Calculated properties

With GGA-PBEsol, we obtain for Mn3O4 (space group I41/amd) (remark: not the ground state) a calculated band gap of 0.00 eV.

Calculations on Al<sub>4</sub>Te<sub>2</sub>SeS (space group P3m1) with r2SCAN+D4 yield a lowest optical phonon at the zone centre (negative if imaginary) of 19.00 cm⁻¹.

Calculations on LuGd2Ru4Ge4 (space group Immm) with PBE+U yield a formation energy of -0.54 eV/atom.

Calculations on chalcopyrite MgSiP2 (space group I-42d) (+3% biaxial strain in the (001) plane) with PBE+D3 yield a hole mass (harmonic mean over directions) of 0.323 m_e.

Calculations on AuSbAsBr (space group R3m) (lattice fixed to that of AuSbAsI) with GGA-PBEsol yield a calculated band gap of 0.00 eV.

Calculations on zirconium(IV) oxide (ZrO<sub>2</sub>) (space group P4<sub>2</sub>/nmc) (+2% [110] uniaxial strain) with GLLB-SC yield a calculated smallest direct gap of 7.083 eV. Measurements on ZrO2 (tetragonal, P42/nmc) find a smallest direct gap of 5.87 eV (film, nanostructure, 5 nm layers in Al2O3 nanolaminate, Al2O3 absorption subtracted, optical transmission and reflection).

Calculations on a 2D sheet of ZrSeTe with PET-OMat-S (machine-learned potential) yield a formation energy of -1.12 eV/atom.

Calculations on a 2D sheet of In<sub>3</sub>GaSe<sub>3</sub>S (both in-plane lattice constants changed by -0.75%) with r²SCAN yield a mean electron effective mass of 0.24 m_e.

With SCAN, we obtain for lead zirconate titanate 50/50 (Pb<sub>2</sub>ZrTiO<sub>6</sub>) (space group Pmm2) (remark: doubtful) a hole mass (harmonic mean over directions) of 0.542 m_e.

Calculations on Si<sub>5</sub>GeN<sub>8</sub> (space group Pm) with GGA-PBEsol yield a hole mass (harmonic mean over directions) of 1.066 m_e.

Calculations on C15 NaPt<sub>2</sub> with SevenNet-l3i5 (machine-learned potential) yield a lowest optical phonon at the zone centre (negative if imaginary) of 62.15 cm⁻¹.

Calculations on Li<sub>2</sub>AgF<sub>3</sub> (space group P6<sub>3</sub>/mcm) with GGA-PBE yield a volume of 11.2 Å³/atom.

With r²SCAN, we obtain for a 2D sheet of V<sub>3</sub>Se<sub>4</sub>S<sub>2</sub> (lattice fixed to that of Sn<sub>3</sub>Se<sub>4</sub>S<sub>2</sub>) a net magnetic moment of 0.33 μB/atom.

With GGA-PBEsol, we obtain for RuSi (space group Fm-3m) a mean Fermi velocity of 3.652 10⁵ m/s and an energy relative to the P213 structure of 693.1 meV/atom.

Calculations on Ge5SnN8 (space group I-4) with PET-MAD-S 1.6 (machine-learned potential) yield an elastic constant C44 of 137.7 GPa, a Poisson's ratio (Hill average) of 0.285, a Vickers hardness (empirical estimate) of 14.18 GPa, a longitudinal speed of sound in a polycrystal of 7.258 km/s, a transverse speed of sound in a polycrystal of 3.979 km/s and an elastic Debye temperature of 578.9 K.

Calculations on In8P7As (space group Cm) with GGA-PBE yield a calculated smallest direct gap of 0.298 eV.